{"compound": "MgAlSe2I", "space_group": "P2/m", "system": "+5.4% shear strain between [001] and [010]", "method": "PET-MAD-S 1.6 (machine-learned potential)", "ΔE vs. the undeformed cell [meV per atom]": 3.355, "shear stress [GPa]": 0.721}
{"compound": "cubic strontium titanate", "space_group": "Pm3̄m", "system": "+2% uniaxial strain along [110], other dimensions held", "method": "PET-MAD-S 1.6 (machine-learned potential)", "ΔE vs. the undeformed cell [meV per atom]": 4.662, "stress along the uniaxial loading direction (positive for tension) [GPa]": 6.157}
{"compound": "calcium chloride", "space_group": "Fm3̄m", "system": "+1% biaxial strain in the (001) plane", "method": "AM05", "ΔE vs. the undeformed cell [meV per atom]": 1.249, "average in-plane stress (σxx + σyy)/2 (tensile > 0) [GPa]": 0.949}
{"compound": "SnZrSe₂Te₂", "system": "free-standing 2D crystal, +1.2% uniaxial strain along a shortest lattice vector", "method": "CHGNet 0.3.0 (machine-learned potential)", "ΔE vs. the undeformed cell [meV per atom]": 0.225, "uniaxial membrane stress (negative in compression) [N/m]": 0.150}
{"compound": "Hg2SeTe", "space_group": "R3m", "system": "+2% biaxial strain in the (10-10) plane", "method": "MACE-MPA-0+D3(BJ) (machine-learned potential)", "ΔE vs. the undeformed cell [meV per atom]": 4.361, "average in-plane stress (σxx + σyy)/2 (tensile > 0) [GPa]": 1.077}
{"compound": "ordered In₀.₅Ga₀.₅Sb", "space_group": "P3m1", "system": "+1% biaxial strain in the (0001) plane", "method": "PBEsol", "ΔE vs. the undeformed cell [meV per atom]": 1.483, "average in-plane stress (σxx + σyy)/2 (tensile > 0) [GPa]": 0.962}
{"compound": "BaSr2Sn3O6", "space_group": "C2", "system": "-3.6% biaxial strain in the (001) plane, other dimensions held", "method": "PET-OMat-S (machine-learned potential)", "ΔE vs. the undeformed cell [meV per atom]": 14.48, "average in-plane stress (σxx + σyy)/2 (tensile > 0) [GPa]": -3.789}
{"compound": "Mo2GeSi3", "space_group": "Amm2", "system": "+1.6% uniaxial strain along [100], other dimensions held", "method": "SevenNet-0 (machine-learned potential)", "ΔE vs. the undeformed cell [meV per atom]": 2.660, "stress along the uniaxial loading direction (positive for tension) [GPa]": 3.733}
{"compound": "wurtzite gallium nitride", "system": "+3.6% biaxial strain in the (0001) plane, other dimensions held", "method": "PBE", "ΔE vs. the undeformed cell [meV per atom]": 37.28, "average in-plane stress (σxx + σyy)/2 (tensile > 0) [GPa]": 13.09}
{"compound": "Pt3Pd2Ni3Si4", "space_group": "Pm", "system": "+1.5% uniaxial strain along [001], other dimensions held", "method": "MACE-MPA-0 (machine-learned potential)", "ΔE vs. the undeformed cell [meV per atom]": 2.456, "stress along the uniaxial loading direction (positive for tension) [GPa]": 3.823}
{"compound": "ZnTe", "space_group": "F-43m", "system": "+2.25% biaxial strain in the (001) plane", "method": "PBE+D3", "ΔE vs. the undeformed cell [meV per atom]": 4.948, "average in-plane stress (σxx + σyy)/2 (tensile > 0) [GPa]": 1.171}
{"compound": "Al3PAs2", "space_group": "P3m1", "system": "-3% uniaxial strain along [11-20]", "method": "MACE-MPA-0 (machine-learned potential)", "ΔE vs. the undeformed cell [meV per atom]": 6.565, "stress along the uniaxial loading direction (positive for tension) [GPa]": -3.087}
{"compound": "In2PAs", "space_group": "P-4m2", "system": "+1.5% uniaxial strain along [001]", "method": "LDA", "ΔE vs. the undeformed cell [meV per atom]": 0.994, "stress along the uniaxial loading direction (positive for tension) [GPa]": 0.830}
{"compound": "InZr₂C MAX phase", "system": "+2% biaxial strain in the (0001) plane", "method": "PET-MAD-S 1.6 (machine-learned potential)", "ΔE vs. the undeformed cell [meV per atom]": 11.71, "average in-plane stress (σxx + σyy)/2 (tensile > 0) [GPa]": 4.954}
{"compound": "brookite titanium dioxide", "system": "-1.5% uniaxial strain along [010]", "method": "PBE", "ΔE vs. the undeformed cell [meV per atom]": 1.445, "stress along the uniaxial loading direction (positive for tension) [GPa]": -2.607}
{"compound": "AgCuBr2", "space_group": "R3m", "system": "+0.75% uniaxial strain along [0001]", "method": "PET-OMAD-S (machine-learned potential)", "ΔE vs. the undeformed cell [meV per atom]": 0.173, "stress along the uniaxial loading direction (positive for tension) [GPa]": 0.302}